Sn3ZrS6Te2 (space group Cm, No. 8), Cl-for-S substitution (site 2 of 4), 1 in 12 by r²SCAN+SOC → electronic DOS in a window of about ±0.4 eV centered on the Fermi energy 0.224 states/eV per atom
PdCoSi (1 0 0) surface (space group P4/nmm, No. 129), 14.0 Å film by r²SCAN+rVV10 (remark: doubtful: it includes the strain energy of another functional's geometry) → surface energy 2.24 J m-2
Mo3W2Nb (space group Cmmm, No. 65), neutral Mo-on-W antisite defect, 36-atom cell by HSE06 → electronic DOS in a window of about ±0.4 eV centered on the Fermi energy 0.353 states/eV per atom
Nb2Co3Sn, (10-10) film, about 9 Å thick (on the ordered crystal's own axes) by PBEsol → E_vac − E_F 4.32 eV